## La3RuIn, (10-10) surface slab, film thickness ~13 Å, plane indexed on the ordered lattice
SOGGA results
vacuum work function: 2.91 eV